Calculations on I4/mcm V5Si3(110) on I41/amd GdVO4(100) with r2SCAN+rVV10 with HSE06 band edges (remark: this method failed a lab check: a barrier's change between two metals on one substrate; 4f levels left out) yield a Schottky barrier to the conduction band of 0.41 eV and a Schottky barrier to the valence band of 4.05 eV.

Calculations on Hf3Rh5 deposited on GaN(10-10) with r2SCAN with HSE06 band edges (remark: this method failed its lab check) yield a Schottky barrier to the conduction band of 0.75 eV and a Schottky barrier to the valence band of 2.40 eV.